First-principles data

a (110)-oriented Mg4Cu5Zn surface (P4/mmm) (6.5 Å film) was studied in HSE06 (remark: doubtful: it includes the strain energy of another functional's geometry), where its specific surface energy equals 1.0 J/m2.

a (100)-oriented U2Ni2Sn surface (P4/mbm) (6.7 Å film) was studied in PBEsol, where its specific surface energy equals 1.9 J/m2.

The (010) surface of Ga4N2PAs (Cm) (3.5 Å film) was studied in r2SCAN, where its specific surface energy equals 0.2 J/m2.

The (100) surface of LaRh2SbAs (P4/nmm) (8.8 Å film) was studied in r2SCAN, where its specific surface energy equals 1.1 J/m2.

Within r2SCAN, a (001)-oriented TaNb2Mo2Si10 surface (Fmmm) (11.4 Å film) is found to have a specific surface energy of 2.0 J/m2.

a (010)-oriented MnCu2Zn6 surface (C2/m) (5.7 Å film) was studied in PET-OMat-S (machine-learned potential) (remark: not the ground state), where its specific surface energy equals 1.1 J/m2.

Within HISS+SOC, a (010)-oriented PdAu4Al surface (Amm2) (4.0 Å film) (remark: doubtful: it includes the strain energy of another functional's geometry) is found to have a specific surface energy of 1.2 J/m2.

Within PET-OMat-S (machine-learned potential), a (100)-oriented ZrIrP surface (Pnma) (6.5 Å film) is found to have a specific surface energy of 2.2 J/m2.

Within vdW-DF3-opt1, a (010)-oriented Sr2MgPt2Sn3 surface (Cm) (4.4 Å film) (remark: doubtful: it includes the strain energy of another functional's geometry) is found to have a specific surface energy of 1.0 J/m2.

a (010)-oriented ZrTiNbN3 surface (C2/c) (9.3 Å film) was studied in HSE12s (remark: doubtful: it includes the strain energy of another functional's geometry), where its specific surface energy equals 2.6 J/m2.

Within PET-OMat-S (machine-learned potential), the (100) surface of LaBi2Sb2 (Cmcm) (9.0 Å film) is found to have a specific surface energy of 0.5 J/m2.

Within HSE03, the (110) surface of La5PtZn4 (P4/mmm) (5.2 Å film) (remark: doubtful: it includes the strain energy of another functional's geometry) is found to have a specific surface energy of 0.8 J/m2.